## Cs₂ThBr₃Cl₂I (Fmm2)
DFT (PBEsol) results
m_h* (harmonic average over directions): 1.002 m₀
max. Γ phonon freq. (computed cell): 274.5 cm^-1

## K₂NaP (F-43m)
mBEEF results
m_h* (harmonic average over directions): 0.688 m₀

## Mg₂SiGeAs₄ (I-4)
mTASK results
m_h* (harmonic average over directions): 0.313 m₀

## Fr₂Na₃I₅ (C2/m)
HISS results
m_h* (harmonic average over directions): 1.040 m₀

## Al₃GaGeSb₂Te (Cm)
r2SCAN+D3(BJ) results
m_h* (harmonic average over directions): 0.204 m₀
E_mix (ref. Ga₄GeSb₂Te and Al₄GeSb₂Te, both I-42m): 1.659 meV per atom

## KN₃ (R-3m)
mBJ results
remark: doubtful
m_h* (harmonic average over directions): 3.829 m₀

## MgHgS₂ (P-4m2)
DFT (PBEsol) results
m_h* (harmonic average over directions): 0.343 m₀
G_Hill: 16.69 GPa
Young's modulus E in the Hill approximation: 45.73 GPa
C11: 90.11 GPa
C12: 38.85 GPa

## CsLuSeTe (R3m)
DFT (PBEsol) results
m_h* (harmonic average over directions): 0.322 m₀
G_Hill: 21.36 GPa
Young's modulus E in the Hill approximation: 53.25 GPa
C11: 62.33 GPa
C12: 16.98 GPa

## NaGaIn₂Cl₆ (R-3)
r2SCAN meta-GGA results
remark: doubtful
m_h* (harmonic average over directions): 1.300 m₀

## Pb₃Ge₃S₂Se₂Te₂ (Cm)
SG4 results
remark: doubtful
m_h* (harmonic average over directions): 0.217 m₀

## NaZn2AlTe4 (I-42m)
DFT (PBEsol) results
m_h* (harmonic average over directions): 0.289 m₀
G_Hill: 11.49 GPa
Young's modulus E in the Hill approximation: 31.37 GPa
C11: 51.75 GPa
C12: 32.07 GPa

## Ga₂CS (P-4m2)
DFT-LDA results
m_h* (harmonic average over directions): 0.310 m₀

## ScGaAl2N4 (R3m)
SOGGA results
m_h* (harmonic average over directions): 0.752 m₀
G_Hill: 52.57 GPa
Young's modulus E in the Hill approximation: 143.8 GPa
C11: 314.7 GPa
C12: 124.4 GPa

## MgGeF₆ (Fm-3m)
DFT-LDA results
remark: doubtful
m_h* (harmonic average over directions): 2.678 m₀

## MgCu2SiSSe3 (Cm)
DFT (PBEsol) results
m_h* (harmonic average over directions): 0.390 m₀
G_Hill: 25.51 GPa
Young's modulus E in the Hill approximation: 68.40 GPa
polycrystalline Poisson's ratio ν (Hill average): 0.341
isotropic aggregate V_P: 4.843 km/s

## Cs2Rb2BeAsP (R3m)
r2SCAN+D4 results
m_h* (harmonic average over directions): 1.493 m₀